Calculated properties

intermetallic Ti₄Mn₃Ru in Pmmm was studied in r²SCAN, where its magnetization M equals 0.33 μ_B/atom. Rb2PaI5F in I4mm was studied in r²SCAN+rVV10, where its magnetization M equals 0.00 μ_B/atom. lithium copper ruthenium fluoride (LiCuRuF₆) in Pc was studied in r²SCAN, where its magnetization M equals 0.22 μ_B/atom. Within r²SCAN+U, Cs3TlPu2Cl9 in C2/m is found to have a magnetization M of 0.73 μ_B/atom.